Calculations on Cd replacing Al in trititanium aluminide (Ti3Al) (Pm-3n) (1 in 8) with r²SCAN yield an energy of substitution of 0.86 eV.
Calculations on Bi replacing Ge in SnSrGeO5 (C2/c) (1 in 4) with PET-OMat-S (machine-learned potential) yield an energy of substitution of 3.70 eV.
With r²SCAN, we obtain for F replacing O (2-fold site) in V5Ba5O14 (P-3m1) (1 in 14) an energy of substitution of -0.05 eV.
With LDA, we obtain for Pt replacing Ir in IrY2Si (C2) (1 in 7) (remark: doubtful: it includes the strain energy of another functional's geometry) an energy of substitution of -0.70 eV.
Calculations on Re replacing Sn in LiNbO3-type zinc metastannate (R3c) (1 in 8) with HSE06 (remark: doubtful: it includes the strain energy of another functional's geometry) yield an energy of substitution of 1.22 eV.
With SevenNet-0 (machine-learned potential), we obtain for N replacing C (site 3 of 3) in NbHf4C5 (R-3m) (1 in 20) an energy of substitution of -1.53 eV.
Calculations on Al substituting for Ge in La2Rh3Ge (P63/mmc) (1 in 6) with PBEsol yield an energy of substitution of -0.02 eV.
With PET-OMat-S (machine-learned potential), we obtain for Zn replacing Mn in AlMn4Hf (F-43m) (1 in 16) an energy of substitution of 0.46 eV.
With vdW-DF2, we obtain for S substituting for Br in BaH5O3Br (P4/nmm) (1 in 4) (remark: doubtful: it includes the strain energy of another functional's geometry) an energy of substitution of 2.58 eV.
Calculations on Te replacing P (site 5 of 5) in GaIn5P5As (Cm) (1 in 15) with MACE-MPA-0 (machine-learned potential) yield an energy of substitution of 0.11 eV.
With SOGGA, we obtain for Fe substituting for Co in Nb3Mo3CoAl (R3) (1 in 4) (remark: doubtful: it includes the strain energy of another functional's geometry) an energy of substitution of 0.00 eV.
With LDA, we obtain for Re replacing Sn in calcium orthostannate (Ca2SnO4) (Pbam) (1 in 4) (remark: doubtful: it includes the strain energy of another functional's geometry) an energy of substitution of 1.69 eV.
Calculations on Sb replacing Se in Zn5CdSeTe5 (P3m1) (1 in 4) with PET-OMat-S (machine-learned potential) yield an energy of substitution of 1.86 eV.
With r²SCAN, we obtain for Au substituting for Ag in Pd2AgSe4 (I41/amd) (1 in 4) an energy of substitution of 0.16 eV.
Calculations on Al replacing Ge (site 1 of 3) in Sr4SiGe3 (Pmm2) (1 in 12) with rev-vdW-DF2 (remark: doubtful: it includes the strain energy of another functional's geometry) yield an energy of substitution of 0.65 eV.
With PET-OMAD-S (machine-learned potential), we obtain for S replacing As in AlIn3AsSb3 (Amm2) (1 in 4) an energy of substitution of -0.53 eV.
With optB88-vdW, we obtain for Ir replacing Cu in copper(I) tetracyanoborate (CuBC4N4) (P-43m) (1 in 4) (remark: doubtful: it includes the strain energy of another functional's geometry) an energy of substitution of 1.81 eV.
With LDA, we obtain for Cl replacing O (next to 1 Nb) in NbZrO4F (P2221) (1 in 16) (remark: doubtful: it includes the strain energy of another functional's geometry) an energy of substitution of 2.47 eV.
With r²SCAN, we obtain for Al replacing Sn (next to 3 Si and 1 Sn) in Sn5Ge7Si4 (P3m1) (1 in 15) (remark: doubtful) an energy of substitution of -0.22 eV.
With PET-OMAD-S (machine-learned potential), we obtain for Pb replacing Hf in Zn3Hf3N (Fd-3m) (1 in 12) an energy of substitution of 3.06 eV.
With PBEsol, we obtain for Ca substituting for Mg in Sr3Mg2Cu2As4 (P-3m1) (1 in 8) an energy of substitution of -0.06 eV.
With HSE06, we obtain for Nb substituting for Pd in L12 PdCu3 (Pm-3m) (1 in 8) an energy of substitution of 2.18 eV.
Calculations on Pb replacing Si in K2NiF4-type dicalcium silicate (1 in 5) with PBEsol yield an energy of substitution of 8.56 eV.
Calculations on I substituting for Te in RbAuTe (P63/mmc) (1 in 8) with r²SCAN yield an energy of substitution of 0.44 eV.